Simulation summary

orthorhombic LaTaO₄ (-3.6% (010) biaxial strain, out-of-plane dimension fixed) was studied in PET-MAD-S 1.6 (machine-learned potential), where its strain energy per atom equals 53.85 meV per atom and its mean biaxial stress (tension positive) equals -19.23 GPa. Within PBEsol, monoclinic Tl₂ZrCl₄IBr (Cm) ((001)-plane biaxial strain: +3%) is found to have a strain energy per atom of 3.910 meV per atom and a mean biaxial stress (tension positive) of 0.631 GPa. monoclinic AlBN₂ (Pm) (+2% strain along the [100] axis, no transverse cell relaxation) was studied in rVV10, where its strain energy per atom equals 2.849 meV per atom and its uniaxial tensile stress (negative in compression) equals 4.539 GPa. GaAl3P2Bi2 (R3m) (+1.5% biaxial strain in the (0001) plane) was studied in MACE-MPA-0 (machine-learned potential), where its strain energy per atom equals 3.334 meV per atom and its mean biaxial stress (tension positive) equals 1.350 GPa. tetragonal BeTe (P4₂/mnm) (uniaxial strain ε = -2% along [110]) was studied in r²SCAN+D4, where its strain energy per atom equals 1.654 meV per atom and its uniaxial tensile stress (negative in compression) equals -1.102 GPa. Within MACE-MPA-0 (machine-learned potential), orthorhombic Ge₂N₂O (Cmc2₁) (uniaxial strain ε = +1% along [010]) is found to have a strain energy per atom of 0.479 meV per atom and a uniaxial tensile stress (negative in compression) of 1.071 GPa. Within MACE-MPA-0 (machine-learned potential), cubic MnTiF₆ (Fm3̄m) (uniaxial strain ε = +2% along [111]) is found to have a strain energy per atom of 0.760 meV per atom and a uniaxial tensile stress (negative in compression) of 0.758 GPa. 4H-SnS₂ (P6₃mc) ((0001)-plane biaxial strain: +3%) was studied in LDA, where its strain energy per atom equals 16.61 meV per atom and its mean biaxial stress (tension positive) equals 3.903 GPa. Within PBEsol, Ga6P2As3Sb (P-4m2) (+1% biaxial strain in the (001) plane) is found to have a strain energy per atom of 1.601 meV per atom and a mean biaxial stress (tension positive) of 1.117 GPa. monoclinic BaAg₂SnS₂Se₂ (C2) ((001)-plane biaxial strain: -2%) was studied in r2SCAN, where its strain energy per atom equals 3.502 meV per atom and its mean biaxial stress (tension positive) equals -1.063 GPa. orthorhombic MgZn₃S₃Se (Amm2) ((001)-plane biaxial strain: -1%) was studied in PET-OMAD-S (machine-learned potential), where its strain energy per atom equals 0.963 meV per atom and its mean biaxial stress (tension positive) equals -0.746 GPa. Within CHGNet 0.3.0 (machine-learned potential), rock-salt ZrC (Fm-3m) (+2% uniaxial strain along [111], other dimensions held) is found to have a strain energy per atom of 4.343 meV per atom and a uniaxial tensile stress (negative in compression) of 5.476 GPa. orthorhombic Cu₆SnWSe₄S₄ (Imm2) ((010)-plane biaxial strain: +0.8%) was studied in r2SCAN, where its strain energy per atom equals 0.821 meV per atom and its mean biaxial stress (tension positive) equals 0.779 GPa. Within PET-OMat-S+D3(BJ) (machine-learned potential), t-Se (+4.5% (0001) biaxial strain, out-of-plane dimension fixed) is found to have a strain energy per atom of 11.71 meV per atom and a mean biaxial stress (tension positive) of 1.395 GPa. Within MACE-MPA-0 (machine-learned potential), rhombohedral MgZn₃S₂Se₂ (R3m) (uniaxial strain ε = +1% along [0001]) is found to have a strain energy per atom of 0.666 meV per atom and a uniaxial tensile stress (negative in compression) of 0.939 GPa. rhombohedral Sb2Te3 (R-3m) (+2.4% shear strain between [1-100] and [11-20]) was studied in r²SCAN+D3(BJ), where its strain energy per atom equals 1.698 meV per atom and its stress in shear equals 0.693 GPa. tetragonal BeCN₂ (I4̄m2) (uniaxial strain ε = -1% along [001]) was studied in PET-OMat-S (machine-learned potential), where its strain energy per atom equals 1.244 meV per atom and its uniaxial tensile stress (negative in compression) equals -3.929 GPa. wurtzite AlSb (+1.5% (0001) biaxial strain, out-of-plane dimension fixed) was studied in PET-OMAD-S (machine-learned potential), where its strain energy per atom equals 5.227 meV per atom and its mean biaxial stress (tension positive) equals 1.876 GPa. Within PBEsol, tetragonal MgNaAgSnS₄ (I4̄) (uniaxial strain ε = +0.8% along [001]) is found to have a strain energy per atom of 0.096 meV per atom and a uniaxial tensile stress (negative in compression) of 0.161 GPa. trigonal Pt₇Ni₂ (P3̄1m) (+2.4% (112̄0) biaxial strain, out-of-plane dimension fixed) was studied in HSE12s (remark: doubtful), where its strain energy per atom equals 25.31 meV per atom and its mean biaxial stress (tension positive) equals 10.77 GPa. Hg2SeTe (R3m) (+3% biaxial strain in the (11-20) plane) was studied in HSE06, where its strain energy per atom equals 13.81 meV per atom and its mean biaxial stress (tension positive) equals 2.253 GPa. A-type La₂O₃ (+1.5% strain along the [11̄00] axis, no transverse cell relaxation) was studied in r2SCAN, where its strain energy per atom equals 2.390 meV per atom and its uniaxial tensile stress (negative in compression) equals 3.057 GPa. trigonal InGa₂Al₃Sb₆ (P3m1) (+2% (112̄0) biaxial strain, out-of-plane dimension fixed) was studied in LDA, where its strain energy per atom equals 8.742 meV per atom and its mean biaxial stress (tension positive) equals 2.277 GPa. Within r2SCAN, trigonal InAl₂N₃ (P3m1) (uniaxial strain ε = -3% along [0001]) is found to have a strain energy per atom of 12.81 meV per atom and a uniaxial tensile stress (negative in compression) of -11.14 GPa. La4Cu3Ge (Pmm2) (+2.4% biaxial strain in the (001) plane) was studied in PET-MAD-S 1.6 (machine-learned potential), where its strain energy per atom equals 6.590 meV per atom and its mean biaxial stress (tension positive) equals 1.819 GPa. Within PBEsol, NiAs-type MgTe ((112̄0)-plane biaxial strain: -1.5%) is found to have a strain energy per atom of 3.315 meV per atom and a mean biaxial stress (tension positive) of -1.386 GPa. tetragonal AgCu₈ (I4/mmm) ((001)-plane biaxial strain: +0.8%) was studied in HSEsol, where its strain energy per atom equals 0.649 meV per atom and its mean biaxial stress (tension positive) equals 0.743 GPa. Within PBEsol, monoclinic Cu₂HgSiSTe₂Se (Cm) (sheared by +1.2% between the [001] and [010] axes) is found to have a strain energy per atom of 0.273 meV per atom and a stress in shear of 0.307 GPa. quartz (SiO₂) (P3₂21) ((0001)-plane biaxial strain: -1%) was studied in r2SCAN, where its strain energy per atom equals 0.772 meV per atom and its mean biaxial stress (tension positive) equals -0.988 GPa. Within PBEsol, wurtzite ZnS (uniaxial strain ε = -3% along [11̄00]) is found to have a strain energy per atom of 5.529 meV per atom and a uniaxial tensile stress (negative in compression) of -2.763 GPa. Within PET-OMat-S (machine-learned potential), cubic Cs2NaAlF6 (Fm-3m) (-2% biaxial strain in the (001) plane) is found to have a strain energy per atom of 1.296 meV per atom and a mean biaxial stress (tension positive) of -0.659 GPa. δ-AuSn (+2.4% (0001) biaxial strain, out-of-plane dimension fixed) was studied in HSE06 (remark: doubtful), where its strain energy per atom equals 13.71 meV per atom.